First-principles data

Calculations on Ru(CH3C(O)CHC(CH2)O) on the Ru(0001) surface with rev-vdW-DF2 yield a net charge of the adsorbed species by Bader analysis of -0.60 e, an adsorption-induced work function change at a coverage of one adsorbate per 1.02 nm² of -0.76 eV and a highest harmonic vibrational frequency of the adsorbate of 3066 cm^-1.

With rev-vdW-DF2, we obtain for H(ads) on TiN(100), N/Ti-terminated a net charge of the adsorbed species by Bader analysis of -0.50 e, an adsorption-induced work function change at a coverage of one adsorbate per 1.07 nm² of 0.52 eV and a highest harmonic vibrational frequency of the adsorbate of 1466 cm^-1.